Simulation summary

Crystal, Symmetry, Method, Result
KHTeO₃, P1̄, r2SCAN, electron effective mass at 26° from [11̄1̄] 1.0 m0; electron effective mass at 21° from [111] 1.1 m0; electron effective mass at 15° from [11̄1] 1.7 m0
Fr₃TeF₈, I4̄2m, r2SCAN, effective mass of electrons in the (001) plane 9.4 m0; electron mass parallel to the c-axis 17 m0
YSbSe₃, P2₁/m, r2SCAN+rVV10, b-axis electron effective mass 0.27 m0; conduction-band effective mass along a 0.66 m0; effective mass of electrons along the ab-plane normal 26 m0
TlZnInCl₄ (thallium zinc indium chloride), P2₁/m, r2SCAN+rVV10, b-axis electron effective mass 0.45 m0; effective electron mass at 14° to the a direction 0.54 m0; electron m* at 14° relative to the a–b plane normal 0.77 m0